First-principles data

We ran r²SCAN on TaRhP in #189 and found that its colour CIELAB (L*) is 77, its colour CIELAB (a*) is -1, its colour CIELAB (b*) is 7 and its colour CIELAB (C*) is 7. We ran r²SCAN on Sc3Ni2PdGa3 in #189 and found that its colour CIELAB (L*) is 79, its colour CIELAB (a*) is -7, its colour CIELAB (b*) is 5 and its colour CIELAB (C*) is 9. We ran r²SCAN on PdAg2Au in #123 and found that its colour CIELAB (L*) is 81, its colour CIELAB (a*) is 4, its colour CIELAB (b*) is 11 and its colour CIELAB (C*) is 11. When MgRh2Ge2 in #139 is calculated with r²SCAN, the colour CIELAB (L*) is 78, the colour CIELAB (a*) is -2, the colour CIELAB (b*) is 8 and the colour CIELAB (C*) is 8. When Zr2Pt2Ga in #15 is calculated with r²SCAN, the colour CIELAB (L*) is 77, the colour CIELAB (a*) is 3, the colour CIELAB (b*) is 4 and the colour CIELAB (C*) is 5. When Rh2Be7 in #63 is calculated with r²SCAN, the colour CIELAB (L*) is 81, the colour CIELAB (a*) is 0.00, the colour CIELAB (b*) is 10 and the colour CIELAB (C*) is 10. When Ca3Cu4Zn4 in #217 is calculated with r²SCAN, the colour CIELAB (L*) is 83, the colour CIELAB (a*) is 9, the colour CIELAB (b*) is 7 and the colour CIELAB (C*) is 11. When rock-salt HoAs is calculated with r²SCAN, the colour CIELAB (L*) is 66, the colour CIELAB (a*) is 2, the colour CIELAB (b*) is 1 and the colour CIELAB (C*) is 2.